1. Pt2PbO6 (space group P-31m): r2SCAN+rVV10 magnetic moment 0.00 μB/atom